Calculated properties

At the rev-vdW-DF2 level, the band of the Si-O stretch of OH bonded to Si (mixed with the motion of the slab's own bonds; the lower in wavenumber of 2 such; 4 modes per cell) at the reacting site before the step O-H* + Hf(NEtMe)4 → O-Hf(NEtMe)3* + HNEtMe on SiO2 (amorphous, surface OH: 4.1 nm⁻²) (1.5 nm² cell) (remark: not checked against measurements; one small patch, and a learned potential made the glass) shows an out-of-plane IR intensity per cell of 250 km/mol.
At the r2SCAN+rVV10 level, the band of the twist of NH2 bonded to two Si (mixed with the Mo-N stretch of N bonded to Mo and Si; one mode per cell) at the reacting site before the step N-MoF5* + N2H4 → N-MoF4(NHNH2)* + HF (earlier: MoF6 binds at N-H and loses F as HF; one surface proton had also moved) on β-Si3N4(0001) with 6.0 NH2/nm² and 6.0 NH/nm² (1.5 nm² cell) (remark: not checked against measurements) shows an out-of-plane IR intensity per cell of 38 km/mol.